SevenNet-l3i5 (machine-learned potential) run on Sn2SiGe2 (Imm2) finished: E_f = 0.1 eV atom⁻¹
MS0 run on ordered Sc0.25In0.5Ga0.25N (C2/m) finished: computed energy band gap = 1.1 eV
GGA-PBEsol run on TaZr3C2N2 (Cmmm) finished: lowest zone-center optical phonon frequency (negative if imaginary) = 114.4 1/cm, electron-phonon coupling strength λ = 0.592, electronic mean free path ℓ at 300 K = 6.205 nm
GGA-PBEsol run on SrTiIrGa (F-43m) finished: second-order elastic constant C44 = 7.14 GPa, Poisson's ratio ν_H in the Hill approximation = 0.441, longitudinal wave velocity of the polycrystalline aggregate = 3.819 km s⁻¹, shear sound speed (polycrystalline) = 1.238 km s⁻¹, Debye temperature from elastic constants = 161.3 K
SCAN run on Hf2PtS4Se2 (P3m1) finished: computed minimum direct band gap = 1.437 eV
DFT-LDA run on Sc3AlO (Pm-3m) finished: E_f = -1.7 eV atom⁻¹
PET-MAD-S 1.6 (machine-learned potential) run on 3R-CuAlO2 finished: average lattice thermal conductivity at 300 K = 62.45 W/mK, phonon thermal conductivity perpendicular to the c-axis at 300 K = 51.01 W/mK, c-axis component of the lattice thermal conductivity tensor at 300 K = 85.35 W/mK, mean phonon thermal conductivity κ_ph at 300 K, excluding phonon-isotope scattering = 63.57 W/mK; vs lab value: thermal conductivity = 3.5 W/(m K) (delafossite, 298 K, bulk material), thermal conductivity = 3.5 W/(m K) (delafossite, 298 K)
PBEsol+SOC run on W3NbC2N2 (Pmm2) finished: electronic DOS in a window of about ±0.2 eV centered on the Fermi energy = 0.261 states/eV per atom
GAM run on LaSnN (P4/nmm), on the lattice of LaSnO finished: electronic DOS in a window of about ±0.2 eV centered on the Fermi energy = 0.826 states/eV per atom
HSE run on Ag3SbS2Se2 (C2) finished: E_f = -0.2 eV atom⁻¹
r2SCAN+D3(BJ) run on ordered SnSSe0.5Te0.5 (P3m1), uniaxial strain ∥ [1-100]: -1% finished: avg. transverse strain ε_T = 0.314 %
rVV10 run on LuSbCl6 (C2) finished: lowest zone-center optical phonon frequency (negative if imaginary) = 40.30 1/cm
DFT-LDA run on PdSi2 (Fm-3m) finished: volume per atom = 16 Å³/atom
r²SCAN run on Ag2ZnSnS4 (Pc) (remark: doubtful) finished: total (electronic + ionic) dielectric constant = 9
SCAN+rVV10 run on LiInSSe (I212121) finished: hole conductivity effective mass (directional harmonic mean) = 0.525 mₑ
GGA-PBEsol run on Pt2Ni4Al3Ge3 (I4/mmm) finished: E_f = -0.4 eV atom⁻¹